Computed values

* intermetallic ZrAuCu, (100)-cut slab, roughly 8 Å in thickness, outermost Au sites occupied by Ti: r2SCAN density of states N(E) averaged over approximately E_F ± 0.2 eV 0.533 states/eV per atom, near-E_F spin polarization 37.48 %, maximum local spin moment 1.638 Bohr magnetons
* intermetallic V5Ru6Zn [Cmmm], (010) surface, film thickness 18.9 Å: SG4 density of states N(E) averaged over approximately E_F ± 0.2 eV 0.930 states/eV per atom